Simulation summary

formula & space group & case & functional & remark & result \\
\hline
HfZrO4 & No. 2 & Sr_Hf, ordered alloy & r2SCAN with HSE06 band edges + a polaron self-interaction correction & a charge may not be stable; such peaks were too low in GaN & emission peak if radiative (electron capture at charge -1) 2.75 eV \\
non-crystalline In–Ga–Zn oxide with [In]:[Ga]:[Zn] = 3:2:1 & - & O atom (neighbours Ga at 1.86 Å (which has 4 O), In at 2.14 Å (5 O), In at 2.17 Å (5 O); 2.06 Å from the defect) at an O vacancy (charge +2; the missing O was bonded to 3 In; nearest metals In at 2.0 Å, In at 2.3 Å, In at 2.4 Å, Ga at 3.1 Å and Ga at 3.4 Å) & r2SCAN with half a core hole & such values missed their lab check; a learned potential made the glass & shift of the onset of the O K-edge absorption (relative to the same atom without the defect) -0.34 eV; shift of the centroid of the O K-edge absorption (relative to the same atom without the defect) 0.00 eV \\
bilayer of a-SiO2 on top of a-InGaZnO4 & - & O atom (bonded to 1 H at 0.97 Å, 1 Ga at 1.89 Å and 1 In at 2.22 Å; bonded to the added H; 6.3 Å into the amorphous InGaZnO4 from the interface) at C on O's site with added H (charge +7; 4.5 Å into the amorphous InGaZnO4 from the interface) in a stack & r2SCAN ΔSCF on HSE06 geometries & atoms' shifts narrowly missed their lab check; one small model of the interface; includes a wider rearrangement of the stack; an unsure alignment; atoms move off their sites & core-level O 1s binding-energy shift (relative to the same atom without the defect) 1.91 eV \\
gaseous ZnMe(CH2tBu) & - & name: methyl(neopentyl)zinc & binary-encounter-Bethe (BEB) theory on G0W0 levels//ωB97X-D3(BJ) & not checked against measurements & electron energy at the peak of the ionization cross section 76 eV \\
α-cristobalite SiO2(101) surface with 4.9 single silanol groups per nm² & - & band of the O-H stretch of OH bonded to Hf (the highest in wavenumber of 3 such; one mode per cell) at the reacting site before the step Hf-O-H* + InMe3 → Hf-O-InMe2* + CH4 (earlier: HfCl4 binds at O-H and loses Cl as HCl, then H2O replaces the grafted group's Cl with OH, releasing HCl (three times)), 1.6 nm² surface cell & rev-vdW-DF2 & - & mean length of the stretching bonds 0.964 Å \\
amorphous In-Zn-O with In:Zn = 2:1 & - & In atom (bonded to 5 O and 1 H; to 6 O without the defect; 2.26 Å from the defect) at an O vacancy holding two H (charge 0; as two H on metals; the missing O was bonded to 4 In; nearest metals In at 2.1 Å, In at 2.3 Å, In at 2.4 Å, In at 2.8 Å and Zn at 3.7 Å) & LAK on r2SCAN geometries & such values missed their lab check, which had only other elements; a learned potential made the glass & quadrupole coupling C_Q of ¹¹⁵In -151 MHz \\
gas-phase adduct of WO(OH)2Cl2 with H2O preceding protonolysis to WO(OH)3Cl and HCl & - & S = 0 & ωB97X-D3(BJ) & - & H-Cl distance (bond that the reaction forms) 2.76 Å; H-Cl Mayer bond order (bond that the reaction forms) 0.00 \\
germanium vacancy near the interface of SiO2 with the (001) surface of relaxed Si0.25Ge0.75 & - & in the Si0.25Ge0.75, 6.1 Å away from interface 2, site bonded to 3 germanium and 1 silicon atoms & HSE06 & one site in one model & net spin moment (charge state -2) 2 μB; shortest distance across the vacancy, Si-Ge (charge state -2) 3.25 Å; largest Hirshfeld spin of one atom, on Ge (charge state -2) 0.32 μB \\
an O vacancy near the interface of Si4O5N2 on Si(001) & - & 4.7 Å into the amorphous Si4O5N2 from interface 1, total charge 0, reaction: among the atoms of Si-Si + HF, a step that breaks F-H and forms Si-H and Si-F & r²SCAN & one path at one site in one model; a more direct path may be much lower; may include a change elsewhere in the stack; the products have a lower arrangement; not checked against measurements & reverse barrier 4.07 eV \\
Pca2_1 Hf0.5Zr0.5O2(111) ferroelectric capacitor with Pt(111) electrodes under short-circuit boundary conditions & - & 6 cation planes thick, ordered alloy, fcc Pt strained to fit the film, abrupt single-domain model, polarization counted from cubic fluorite, with Y in place of all the outermost cations and 1/2 O removed for each outermost cation at its top interface, at the bottom electrode & LDA on r2SCAN+rVV10 geometries & the same calculation in r2SCAN+rVV10 missed its lab check; an electrode reconstructed; includes any change in the interface's bonding & change in the electron barrier on polarization switching (pointing away from the electrode minus toward it) -0.05 eV \\
adsorbate-free Ir(111) & - & band of the C-H stretch of CH3 bonded to N (the higher in wavenumber of 2 such; 4 modes per cell) at the reacting site after the step Hf(NMe2)4 → Hf(NMe2)3* + NMe2*, 1.0 nm² surface cell & r2SCAN+rVV10 & not checked against measurements; the product may have lower forms & infrared intensity (per cell, field normal to the surface) 67 km/mol \\
isolated graphene monolayer & - & one impact of a neutral 25 eV F atom, at normal incidence, lateral offsets 1.10 Å and 1.11 Å from two C atoms at the top, surface at 0 K, at F_max on the projectile & PBEsol on r2SCAN geometries & not checked against measurements; one trajectory, not a mean & potential energy (relative to the slab at rest and the projectile far away) 11.47 eV \\
amorphous Ga-Zn-O with Ga:Zn = 2:1 & - & Ga atom (bonded to 5 O; 3.95 Å from the defect) at an O vacancy (charge 0; the missing O was bonded to 2 Ga and 1 Zn; nearest metals Ga at 1.5 Å, Ga at 1.6 Å, Zn at 1.6 Å, Zn at 3.7 Å and Ga at 3.8 Å) & r²SCAN & not checked against measurements; a learned potential made the glass; with the core hole its sign may differ & initial-state Ga 1s binding-energy shift (relative to its element's mean in the defect-free film) -0.09 eV; initial-state Ga 1s binding-energy shift (relative to the same atom without the defect) 0.07 eV \\
Pmc21 MgZnO2 doped with 1.3×10^21 cm^-3 Hf on Zn sites (6.25% substitution) & - & ordered alloy, periodic dopants in charge state q = 0, undoped lattice parameters from r2SCAN, w/o SOC & LAK on r2SCAN geometries & not checked against measurements; the conduction band edge is ill-defined & shift on doping of the lowest level into which the conduction band edge splits -0.448 eV; spectral weight of the lowest level into which the conduction band edge splits 67 %; shift on doping of the second-lowest level into which the conduction band edge splits 0.970 eV; spectral weight of the second-lowest level into which the conduction band edge splits 28 % \\
Ru(0001) with hcp-site O at one-quarter-monolayer coverage in a (2×2) arrangement & - & band of the C-H stretch of CH3 bonded to N (the highest in wavenumber of 4 such; one mode per cell) at the reacting site after the step Hf(NMe2)4 → Hf(NMe2)3* + NMe2*, 1.0 nm² surface cell & r2SCAN+rVV10 & the product may have lower forms & mean length of the stretching bonds 1.092 Å; Cartesian force constant between the bond's two atoms (along the bond) 29.9 eV/Å² \\
sapphire (Al2O3) & - & Cr_Al, charge +1, spin 1, about C1 symmetry, nucleus: Cr with 6 O at 1.84 to 1.96 Å, part of the defect and with the most spin & PBEsol on HSE06 geometries & not checked against measurements & quadrupole coupling eQVzz/h of ⁵³Cr -34.5 MHz \\
Mo & No. 229 & ordered alloy formed by replacing 1 out of every 16 Mo atoms with Pd, uncharged Mo15Pd ordered cell, symmetry Pm-3m, pulled along [100] under uniaxial stress & r²SCAN & - & strain energy (at 12.5% tensile strain) 177.4 meV/atom; strain energy (at 15% tensile strain) 228.2 meV/atom \\
ZrN & Fm-3m & randomly placed B atoms on N sites, 12.0 per 100 lattice sites, or 24% of the N sites & PBEsol & - & density of states at the Fermi level 0.29 states/(eV atom) \\
SiH3 adsorbed on Si-terminated MnP-type RhSi(011) (axes b < a < c) precovered with 8.8 CH3 per nm² & - & supercell area of 1.58 nm² & rev-vdW-DF2 & the layer has a lower arrangement that the search missed; the search may have missed a lower arrangement of the layer & shortest bond from adsorbate Si to surface Rh 2.33 Å; shortest bond from adsorbate H to surface Rh 1.72 Å; longest Si-H bond length within the adsorbate 1.69 Å \\
amorphous In-Zn-O with In:Zn = 1:5 & - & O atom (bonded to 4 Zn; 3.02 Å from the defect) at interstitial H (charge +1; as a hydroxyl; nearest metals Zn at 2.3 Å, Zn at 2.4 Å, Zn at 2.6 Å, Zn at 2.7 Å and Zn at 2.8 Å) & HSE06 on r2SCAN geometries & such values missed their lab check; a learned potential made the glass; includes a lasting rearrangement of the glass; the sign means little, as η is near 1 & quadrupole coupling C_Q of ¹⁷O -3.45 MHz \\
Si & - & Au_Si–Ge_Si, total magnetic moment 3 μB for q = 0 and 2 μB for q = -1, metastable configuration at q = -1 & DD-r2SCAN & the spin is unsure; the pair isn't bound at some charges & transition level above valence band (0/-1) 0.76 eV; transition level below conduction band (0/-1) 0.39 eV \\
interstitial O near the interface of amorphous Al2O3 on amorphous InGaZnO4 & - & 5.0 Å into the amorphous Al2O3 from interface 2, bonded to 1 O at charge +2, bonded to 3 Al at charge -2 & TASK & one site in one model; one charge is only metastable; the glass itself may hold the carrier; not converged with the cell's size; its depth differs with its charge; the same calculation in HSE06 missed its lab check & transition level above valence band of amorphous InGaZnO4 (+2/0) 0.13 eV \\
AlN & - & O_i, total magnetic moment 1 μB for q = -1 and 0 μB for q = -2, metastable configuration at q = -1 & r²SCAN & one charge is never the lowest (negative U) & mass-weighted displacement ΔQ between the charge states (-1/-2) 2.18 amu^½ Å; largest displacement of an atom between the charge states (-1/-2) 0.29 Å \\
the aqueous cleavage of the Si-N bond of Si(NH2)3-NH2 (a cluster model of silicon nitride) by acid hydrolysis with H3O⁺ & - & 2 further explicit waters, etchant at 1 mol/L, an alternative to the lowest path found, associative path & LC-ωPBE-D3(BJ)/SMD//B3LYP-D4 & this method missed its lab check; ωB97M-V's Si-N barriers are far below those from measured etch rates & Gibbs energy barrier at 25 °C (largest rise from the reactants or any minimum reached first) 39.0 kJ/mol \\
elementary step SiH3Cl* → SiH2Cl* + H* on TaSi2(10-12) (Si termination) with N(CH3)2 pre-adsorbed at 3.9 per nm² & - & supercell area of 1.53 nm² & harmonic transition-state theory on optB88-vdW//rev-vdW-DF2 & the same calculation in rev-vdW-DF2 missed its lab check on clean surfaces' barriers; the saddle has no imaginary mode on a rigid slab; the layer rearranges into a higher form than its reference, and a lower one may exist; any barrier to entering the layer is left out & log10 of the reaction probability per collision from the gas (300 °C, if the layer doesn't block it) -3.1 \\
amorphous In-Ga oxide (In:Ga = 1:5) & - & O atom (neighbours Ga at 1.85 Å (which has 5 O), Ga at 1.88 Å (5 O), Ga at 1.94 Å (4 O); 2.62 Å from the defect) at an O vacancy (charge 0; the missing O was bonded to 3 Ga; nearest metals Ga at 1.5 Å, Ga at 1.6 Å, Ga at 2.1 Å, Ga at 3.3 Å and Ga at 3.4 Å), 1 eV broadening, energy scale calibrated to ZnO's measured peak & LAK with a full core hole on r2SCAN geometries & such values missed their lab check; a learned potential made the glass & onset of the O K-edge absorption (where the cross-section reaches 0.25 Mb) 532.20 eV; centroid of the O K-edge absorption (over 528 to 548 eV) 539.06 eV; peak energy of the O K-edge absorption (1st of 5 peaks) 533.9 eV; peak energy of the O K-edge absorption (2nd of 5 peaks) 535.7 eV; peak energy of the O K-edge absorption (3rd of 5 peaks) 538.2 eV; peak energy of the O K-edge absorption (4th of 5 peaks) 541.4 eV \\
amorphous In-Ga-Zn oxide (In:Ga:Zn = 10:1:1) & - & O atom (neighbours In at 2.05 Å (which has 6 O), In at 2.10 Å (5 O), In at 2.10 Å (5 O); 2.07 Å from the defect) at an O vacancy (charge +2; the missing O was bonded to 3 In; nearest metals In at 1.8 Å, In at 2.4 Å, In at 2.5 Å, In at 3.2 Å and In at 3.3 Å), 1 eV broadening, energy scale calibrated to ZnO's measured peak & r2SCAN with half a core hole & not checked against measurements; a learned potential made the glass & peak cross-section of the O K-edge absorption (1st of 5 peaks) 1.00 Mb; peak cross-section of the O K-edge absorption (2nd of 5 peaks) 1.01 Mb; peak cross-section of the O K-edge absorption (3rd of 5 peaks) 0.67 Mb; peak cross-section of the O K-edge absorption (4th of 5 peaks) 0.66 Mb; peak cross-section of the O K-edge absorption (5th of 5 peaks) 0.61 Mb \\
N vacancy near the Si3N4/GaN interface, polar faces of GaN & - & 3.9 Å deep in GaN, interface 1, Ga-face (0001) GaN/Si3N4 & HSE06 & one site in one model; this method missed its lab check & transition level above valence band of GaN (+3/+1) 0.47 eV; transition level above valence band of GaN (+1/0) 2.82 eV; transition level above valence band of GaN (0/-1) 3.10 eV \\
cubic Sc2O3 & Ia-3 & Ge migration by the vacancy mechanism, path: the lowest for long-range travel, on Sc's site, paired with a vacancy of Sc, charge -2 & HSE06 & not checked against measurements & migration barrier 2.42 eV \\
a single Bi adatom at a B step (with a triangular microfacet) of Cu(111) & - & - & r2SCAN+rVV10 & this method missed its lab check on barriers & hopping barrier on the upper terrace 0.030 eV; hopping barrier along the step's foot 0.318 eV; barrier for descending the step by a hop, from its upper edge 0.638 eV; Ehrlich-Schwoebel barrier by a hop (descent saddle less terrace saddle) 0.591 eV; barrier for descending the step by exchange, from its upper edge 0.051 eV; Ehrlich-Schwoebel barrier by exchange (descent saddle less terrace saddle) 0.004 eV \\
amorphous In-Ga-Zn oxide (In:Ga:Zn = 2:3:1) & - & O atom (bonded to 1 In and 2 Ga; 2.63 Å from the defect) at interstitial H (charge -1; as a hydroxyl; nearest metals Ga at 2.3 Å, Ga at 2.3 Å, Ga at 2.7 Å, In at 2.8 Å and In at 2.9 Å) & r²SCAN & such values missed their lab check; a learned potential made the glass; metals trap two of the electrons, and in HSE06 such forms are almost never as stable as charge +1 & quadrupole coupling C_Q of ¹⁷O 5.67 MHz; field-gradient asymmetry η 0.05 \\
wurtzite AlN with Mg on 6.25% of the cation sites and compensating vacancies on 2.08% of the N sites & - & zero stress, single Al45Mg3N47 SQS, lowest-energy unconstrained switching path found, 48 f.u. reversed & HSE06 on r2SCAN+rVV10 geometries & - & calculated band gap (at the transition state) 2.21 eV \\